Calculated properties

Within LAK on r2SCAN geometries, an O atom (bonded to 2 In and 1 Zn; 2.97 Å from the defect) at an O vacancy holding one H (charge +1; as H on metal; the missing O was bonded to 2 In and 2 Zn; nearest metals Zn at 1.8 Å, In at 2.1 Å, In at 2.3 Å, Zn at 2.5 Å and In at 3.1 Å) in amorphous In-Ga-Zn oxide (In:Ga:Zn = 1:1:2) (remark: such values missed their lab check; a learned potential made the glass) is found to have a ¹⁷O quadrupole coupling constant (C_Q) of 3.35 MHz. Within HSE06 on r2SCAN geometries (VASP), interstitial helium at an intrinsic stacking fault on the (111) plane of AlSb (F-43m, No. 216) (charge state 0, relative to its most stable bulk site) (remark: not checked against measurements) is found to have a site energy E_site for a position adjacent to 3 Al and 3 Sb, offset 2.0 Å from the middle of the fault toward the anion-polar face of -0.119 eV. Within unimolecular rate theory on CCSD(T)//PBE0-D3(BJ), gaseous Ni(acac)2 (10 Pa in 100 Pa of N2, acac: acetylacetonate) (remark: the same calculation in ωB97M-V missed its lab check on main-group rates; the fastest channel needs a change of spin, so may be far slower; a ground state's spin is unsure) is found to have a log10 of the upper limit to the total single-step unimolecular decomposition rate in s⁻¹ at 100 °C of -19.5, a log10 of the upper limit to the total single-step unimolecular decomposition rate in s⁻¹ at 200 °C of -10.5, a log10 of the upper limit to the total single-step unimolecular decomposition rate in s⁻¹ at 300 °C of -4.7, a log10 of the upper limit to the total single-step unimolecular decomposition rate in s⁻¹ at 400 °C of -0.6 and a T at which k_uni,max = 0.01 s⁻¹ (upper bound, all one-step unimolecular decomposition channels) of 365 °C. Within ωB97M-V//PBE0-D3(BJ), the gas-phase reaction [W(NH2)5]2 → 2 W(NH2)5 (remark: not checked against measurements; spin-contaminated; a ground state's spin is unsure) is found to have a 298 K dissociation enthalpy of 63.2 kJ/mol, a Gibbs free energy of reaction at 298 K and 1 bar of 0.0 kJ/mol, a Gibbs free energy of reaction at 500 K and 1 bar of -45 kJ/mol and a Gibbs free energy of reaction at 700 K and 1 bar of -91 kJ/mol. the gas-phase ion-pair formation e⁻ + Ir(iPr-amd)(CO) → Ir(iPr-amd)⁻ (rearranged) + CO⁺ + e⁻ (iPr-amd: N,N'-diisopropylacetamidinato) was studied in r2SCAN-D4//ωB97X-D3(BJ) (remark: not checked against measurements; includes a large, rough spin-orbit shift; a ground state's spin is unsure), where its thermochemical onset at 0 K equals 16.58 eV. the surface reaction CNCNC_ads → CNC_ads + CN_ads over Ni(111) was studied in harmonic transition-state theory on optB88-vdW//rev-vdW-DF2 (remark: the same calculation in rev-vdW-DF2 missed its lab check on barriers), where its log10(kf/s⁻¹) at 200 °C equals 6.8, its log10(kf/s⁻¹) at 300 °C equals 8.0, its log10(kf/s⁻¹) at 400 °C equals 8.9 and its log₁₀(k_−1/s⁻¹), reverse step, per site with θ = 1 for each reacting adsorbate, T = 300 °C equals 6.2. The reaction AlMe3 → AlMe2* + Me* (AlMe3 = trimethylaluminium) at a full inhibitor layer of acetic acid (bound by AcOH → C2H3O2* + ½ H2; 7.6 per nm²), less one molecule per cell, on Ru(0001) (clean surface) (1.57 nm² slab cell, gas phase at 10 Pa) was studied in transition-state theory on optB88-vdW//r2SCAN+rVV10 (remark: not checked against measurements; from a constrained structure, not a true saddle; the product can fall back, so it assumes a further step that takes 1 s; the top may be a constrained point on the way into the layer; with estimated vibrations), where its log10 of the net rate per site in s⁻¹ at 150 °C, ignoring competing reactions equals 2.9, its log10 of the net rate per site in s⁻¹ at 250 °C, ignoring competing reactions equals 0.7 and its log10 of the net rate per site in s⁻¹ at 350 °C, ignoring competing reactions equals -1.7. Within rev-vdW-DF2, the reaction Co(CH3NC(CH3)NCH2)(Me-amd)* → Co(Me-amd)* + CH3NC(CH3)NCH2* on Co(0001) (Me-amd: N,N'-dimethylacetamidinate) (remark: this method puts whole depositions too far uphill) is found to have a reaction energy E_rxn, non-interacting separate adsorbates of 0.12 eV. Within optB86b-vdW, a parallel bilayer of Bi2Se3 on InSe in AbbA BcAbC stacking (sites lettered from the bottom, anions in capitals, strained to a common lattice) (remark: not checked against measurements) is found to have a potential step ΔV (upper minus lower vacuum) of -16.1 mV, a frequency of the shearing vibration between rigid layers of 12.1 cm-1 and an ω_LBM (rigid layers) of 21.5 cm-1. the electron-induced dipolar dissociation of gaseous FeI2 into I⁻ and FeI⁺ was studied in ωB97M-V//ωB97X-D3(BJ) (remark: not checked against measurements), where its thermochemical onset at 0 K equals 8.01 eV. Within harmonic transition-state theory on rev-vdW-DF2, the reaction TiCpCl2* → TiCpCl* + Cl* on N/Ti-terminated TiN(100) (remark: this method missed its lab check on barriers) is found to have a log10(kf/s⁻¹) at 200 °C of 4.1, a log10(kf/s⁻¹) at 300 °C of 5.7, a log10(kf/s⁻¹) at 400 °C of 6.7 and a log₁₀(k_−1/s⁻¹), reverse step, per site with θ = 1 for each reacting adsorbate, T = 300 °C of 10.3. Within TASK on r2SCAN geometries, bulk ZnO (P63mc) in which lutetium occupies 6.25% of the zinc positions (impurity density 2.6×10²¹ cm⁻³) (periodically repeated neutral dopants, lattice constants fixed at the undoped r2SCAN values, no SOC) (remark: not checked against measurements) is found to have a change in energy with doping of the lowest level arising from valence band edge splitting of -0.609 eV, a lowest-sublevel spectral weight of the split valence band edge Ev of 9 %, a shift of the second-lowest VBM sublevel (doped − undoped) of 0.001 eV and a spectral weight w of the second-lowest-lying state split from the VB edge of 76 %.